DFT results

HSE06 gives the (100) surface of RbHS [Cmcm] (9.8 Å film) an ionization potential of 5.12 eV. HSE06 gives a film with its surfaces parallel to the (10-10) planes of Ti2NiAl3 (≈9-Å-thick layer with the outermost Al substituted by Cu, indices in the ordered crystal's lattice basis) (remark: doubtful) a work function of 3.89 eV. PBEsol gives the (010) MgTiAu4 surface [Cmmm] (t_film = 4.3 Å) a work function of 4.98 eV. PBEsol gives S substituting for Se in Lu2MnSe4 [Fd-3m] (12.5% S) a lattice constant a of 11.19 Å, a mean distance from the doped site to its 4 nearest neighbours of 2.605 Å and a change in volume per atom of -1.769 %. PBEsol gives LiAg2ScBi2 [C2/m] (remark: doubtful: the average over energy may be far from the value at the Fermi level itself, and can even change the other way) a density of states within about 0.4 eV of the Fermi level of 0.380 states/eV per atom. LDA predicts that the (110) Sn3AsTe2 surface [I4/mmm] (t_film = 9.1 Å) has a work function of 4.74 eV. r2SCAN gives boron substituting for silicon (site 3 of 5) in Sn3Ge4Si5 [Pm] (site fraction 1/10) a substitution energy of 1.14 eV. MACE-MPA-0 (machine-learned potential) gives Cs2IrCl4Br2 [I4/mmm] a bulk modulus of 8 GPa. r2SCAN gives gallium substituting for zinc in PbSn2ZnS4 [P1] (site fraction 1/4) a calculated widest gap near the Fermi level of 1.200 eV and a calculated gap between filled and empty levels of 0.000 eV. r²SCAN+D3(BJ) predicts that antimony substituting for tellurium (site 1 of 2) in Cd6SSe3Te2 [Pm] (site fraction 1/8) (remark: doubtful: it includes the strain energy of another functional's geometry) has a substitution energy of 1.73 eV. HSE06 predicts that the (110) Sc4Te4Se surface [C2/m] (t_film = 7.5 Å) has a calculated band gap of 0.00 eV. BLYP predicts that AgIn8 [I4/mmm] has a density of states within about 0.2 eV of the Fermi level of 0.464 states/eV per atom. r2SCAN gives neutral carbon in an interstitial position in CaLa4Te5 [I4/m] (periodic cell with 30 atoms) a density of states within about 0.4 eV of the Fermi level of 0.482 states/eV per atom. r2SCAN predicts that bismuth substituting for tellurium (next to 4 Hg) in Hg3ZnSeTe3 [R3m] (site fraction 1/12) has a lattice constant a of 4.484 Å, a lattice constant c of 44.59 Å, a mean distance from the doped site to its 4 nearest neighbours of 2.809 Å and a change in volume per atom of 0.169 %. MACE-MPA-0+D3(BJ) (machine-learned potential) gives AgGaP2Se6 [C2] a formation energy of -0.23 eV/atom. PET-OMat-S (machine-learned potential) gives platinum substituting for magnesium in MgCN2 [R-3m] (site fraction 1/16) a substitution energy of 5.32 eV. r²SCAN+SOC predicts that neutral niobium on the tantalum site (site 2 of 2) in Ta2Nb3VC3 [P3m1] (periodic cell with 36 atoms) has a density of states within about 0.4 eV of the Fermi level of 0.382 states/eV per atom. r2SCAN predicts that silicon substituting for aluminum (10-fold site) in NiAl5 [I4/mcm] (site fraction 1/40) has a substitution energy of 0.51 eV. PBEsol gives BeZn4S5 [R3m] an elastic Debye temperature of 390.5 K. r²SCAN+rVV10 gives Ti3FeCoIr [I4/mmm] a magnetic moment of 0.28 μB/atom. SG4 predicts that vanadium substituting for titanium (14-fold site) in Ti10Sn7 [P-31m] (site fraction 1/20) has a substitution energy of 0.69 eV. MACE-MPA-0 (machine-learned potential) gives Ba4SbBiO [I4mm] a volume of 38.4 Å³/atom. HSE06 predicts that a neutral Sb vacancy (site 4 of 4) in Al6NAsSb4 [C2] (36-atom cell, from the pure elements) (remark: doubtful: it includes the strain energy of another functional's geometry) has a formation energy of 2.62 eV. PET-MAD-S 1.6 (machine-learned potential) gives a neutral vacancy on the fluorine sublattice in Fr2HgF6 [Fm-3m] (36-atom simulation cell, with respect to the elemental phases) a formation energy of 0.84 eV.